Computed values

compound & space group & case & theory & remark & lowest-lying phonon scattering resonance frequency, phase-shift derived, sharp or broad [THz] \\
\hline
wurtzite ZnO & #186 & Mn substituting for Zn, charge +1, 4 unpaired electrons & PBEsol (partly with r2SCAN force constants) + T-matrix & not checked against measurements; the defect's scattering is probably a little low; a charged defect's resonance can depend on the cell's size; leaves out scattering by the defect's spin or reorientation; from a small supercell, whose images affect the defect strongly; sensitive to a small gap between the defect's levels & 2.1 \\
4H-SiC & P63mc & I on C's site, 4H polytype, hexagonal (h) C site, charge +3 & HSE06 (partly with r2SCAN force constants) + T-matrix & not checked against measurements; the defect's scattering is probably a little low; a charged defect's resonance can depend on the cell's size; from a small supercell, whose images affect the defect strongly & 4.0 \\
diamond cubic Si & Fd-3m & interstitial Pt, neutral & HSE06 (partly with r2SCAN force constants) + T-matrix & not checked against measurements; from a small supercell, whose images affect the defect strongly; rough, as an atom is too loosely held to be harmonic & 0.34 \\
zinc-blende InAs & - & Bi substituting for As, neutral & PBEsol (partly with r2SCAN force constants) + T-matrix & not checked against measurements; the host's gap nearly or wholly closes in this functional & 1.1 \\
beta-Si3N4 & - & B substituting for N, 2c (on the threefold axis) N site, neutral, B relaxed off the site & PBEsol (partly with r2SCAN force constants) + T-matrix & not checked against measurements; this method makes the pure crystal's conductivity far too high & 5.2 \\
monoclinic Ga2O3 & - & Cr substituting for Ga, octahedral Ga site, charge +1, 2 unpaired electrons & r2SCAN + T-matrix & not checked against measurements; the defect's scattering is probably a little low; a charged defect's resonance can depend on the cell's size; leaves out scattering by the defect's spin or reorientation; the change in the bonds probably reaches beyond the atoms calculated & 3.4 \\
cassiterite (SnO2) & - & Li substituting for Sn, charge -3 & PBEsol (partly with r2SCAN force constants) + T-matrix & not checked against measurements; the defect's scattering is probably a little low; a charged defect's resonance can depend on the cell's size & 2.7 \\
cubic diamond (C) & - & N interstitial defect, charge +1 & HSE06 (partly with r2SCAN force constants) + T-matrix & not checked against measurements; from a small supercell, whose images affect the defect strongly & 8.6 \\
Ge-I & - & H substitutional, charge -3, H relaxed off the site, like an interstitial beside a vacancy & r2SCAN + T-matrix & not checked against measurements; rough, as its electronic state depends on the k-points; rough, as an atom is too loosely held to be harmonic; sensitive to a small gap between the defect's levels & 1.6 \\
zinc-blende GeSi & - & Mg interstitial defect, ordered model, charge +2 & HSE06 (partly with r2SCAN force constants) + T-matrix & not checked against measurements; the real, disordered material conducts heat much less well & 4.8 \\
cubic BAs & #216 & O substituting for As, charge +1, O relaxed off the site & PBEsol (partly with r2SCAN force constants) + T-matrix & not checked against measurements; from a small supercell, whose images affect the defect strongly & 7.6 \\
sapphire (Al2O3) & - & N substituting for O, charge +5, N relaxed off the site, like an interstitial beside a vacancy & PBEsol (partly with r2SCAN force constants) + T-matrix & not checked against measurements; the defect's scattering is probably a little low; a charged defect's resonance can depend on the cell's size & 4.6 \\
zinc-blende GaAs & - & Zn interstitial defect, charge +1, 1 unpaired electron & PBEsol (partly with r2SCAN force constants) + T-matrix & not checked against measurements; the defect's scattering is probably a little low; a charged defect's resonance can depend on the cell's size; leaves out scattering by the defect's spin or reorientation; from a small supercell, whose images affect the defect strongly & 3.6 \\
zinc-blende BP & - & N interstitial defect, charge -1 & PBEsol (partly with r2SCAN force constants) + T-matrix & not checked against measurements; from a small supercell, whose images affect the defect strongly; rough, as an atom is too loosely held to be harmonic & 2.1 \\
bixbyite In2O3 & Ia-3 & H on O's site, charge +1 & HSE06 (partly with r2SCAN force constants) + T-matrix & not checked against measurements; the defect's scattering is probably a little low; a charged defect's resonance can depend on the cell's size; rough, as an atom is too loosely held to be harmonic & 2.1 \\
BN & F-43m & As on N's site, neutral & HSE06 (partly with r2SCAN force constants) + T-matrix & not checked against measurements & 8.7 \\
wurtzite AlN & P63mc & Bi on Al's site, neutral & HSE06 (partly with r2SCAN force constants) + T-matrix & not checked against measurements & 2.3 \\
zinc-blende AlAs & #216 & Sb substituting for Al, neutral & PBEsol (partly with r2SCAN force constants) + T-matrix & not checked against measurements; from a small supercell, whose images affect the defect strongly & 1.3 \\
wurtzite GaN & P63mc & Se on N's site, charge +1 & PBEsol (partly with r2SCAN force constants) + T-matrix & not checked against measurements; the defect's scattering is probably a little low; a charged defect's resonance can depend on the cell's size & 3.2 \\
monoclinic ZrO2 & P21/c & Al on Zr's site, charge -1 & PBEsol (partly with r2SCAN force constants) + T-matrix & not checked against measurements; the defect's scattering is probably a little low; a charged defect's resonance can depend on the cell's size; the host's anharmonic force constants fit less well than usual & 6.5 \\
bromellite (BeO) & - & B substituting for Be, charge -1, B relaxed off the site & r2SCAN + T-matrix & not checked against measurements; the defect's scattering is probably a little low; a charged defect's resonance can depend on the cell's size & 5.0 \\
Ga1 In1 O4 Zn1 & #160 & W substituting for In, ordered model, charge +2, 1 unpaired electron & r2SCAN + T-matrix & not checked against measurements; the defect's scattering is probably a little low; a charged defect's resonance can depend on the cell's size; leaves out scattering by the defect's spin or reorientation; the change in the bonds probably reaches beyond the atoms calculated; the real, disordered material conducts heat much less well & 2.1 \\
zinc-blende AlSb & - & H substituting for Sb, neutral, H relaxed off the site, like an interstitial beside a vacancy & r2SCAN + T-matrix & not checked against measurements; rough, as an atom is too loosely held to be harmonic & 3.2 \\
monoclinic HfO2 & - & Mg interstitial defect, charge +2 & PBEsol (partly with r2SCAN force constants) + T-matrix & not checked against measurements; the defect's scattering is probably a little low; a charged defect's resonance can depend on the cell's size; the host's anharmonic force constants fit less well than usual & 2.6 \\
zinc-blende InP & F-43m & As on In's site, charge +1, 1 unpaired electron & HSE06 (partly with r2SCAN force constants) + T-matrix & not checked against measurements; the defect's scattering is probably a little low; a charged defect's resonance can depend on the cell's size; leaves out scattering by the defect's spin or reorientation; from a small supercell, whose images affect the defect strongly & 3.0 \\
zinc-blende AlP & F-43m & interstitial Si, charge +2 & PBEsol (partly with r2SCAN force constants) + T-matrix & not checked against measurements; the defect's scattering is probably a little low; a charged defect's resonance can depend on the cell's size & 1.9 \\
zinc-blende GaP & - & O substituting for P, charge +1 & r2SCAN + T-matrix & not checked against measurements; the defect's scattering is probably a little low; a charged defect's resonance can depend on the cell's size & 1.8 \\
rock-salt MgO & - & Ni substituting for Mg, charge +2 & r2SCAN + T-matrix & not checked against measurements; the defect's scattering is probably a little low; a charged defect's resonance can depend on the cell's size & 11 \\
wurtzite InN & P63mc & vacancy on N's site, charge +1 & r2SCAN + T-matrix & not checked against measurements; the defect's scattering is probably a little low; a charged defect's resonance can depend on the cell's size; a lower structure may have been missed; this charge state may not be the stable one & 1.5 \\